Crystal	Method	γ_surf [J m-2]
WC-type vanadium(III) nitride (21-31) surface	DFT (PBEsol)	3.67